Computed values

potassium iodate (space group I-42m) was studied in r2SCAN meta-GGA, where its highest Γ-point phonon frequency without LO–TO splitting equals 800 cm-1, its position of the strongest Raman peak between 700 and 1400 cm⁻¹ equals 755 cm-1, its absolute Raman efficiency of the dominant line in the 700–1400 cm⁻¹ window equals 1603.3 10⁻⁹ per cm and steradian, its total Raman dS/dΩ (non-LO modes, 700–1400 cm⁻¹) equals 2936.5 10⁻⁹ per cm and steradian and its peak area of the strongest Raman mode in the 700–1400 cm⁻¹ region normalized to the area of the entire spectrum equals 42 %.